DFT results

When orthorhombic AgInClBr (space group Amm2, orthorhombic) (-0.5% uniaxial strain along [100]) is calculated with rev-vdW-DF2, the longest Ag–neighbour distance in the first coordination sphere is 2.856 Å.
When orthorhombic NbWMo$_{2}$S$_{8}$ (space group Pmm2, orthorhombic) (+2.4% uniaxial strain along [100]) is calculated with rev-vdW-DF2, the cell parameter a is 3.288 Å, the b is 12.13 Å, the unit-cell edge length c is 5.532 Å, the calculated density is 5.456 g/cm^3, the mean NN distance is 2.418 Å and the minimum distance from Nb to its nearest neighbors is 2.451 Å.
We ran PBE on cubic CaF$_{2}$ (space group Fm-3m, cubic) and found that its m$_{h}$* (harmonic average over directions) is 2.038 m0.
When Ag2CuAl (space group Cm) (Cm order with 50% unlike pairs) is calculated with r2SCAN, the calculated density is 8.368 g/cm^3, the mean NN distance is 2.623 Å, the cell parameter a is 9.127 Å, the b is 5.819 Å, the unit-cell edge length c is 9.683 Å and the conventional unit cell angle β is 109.0 degrees.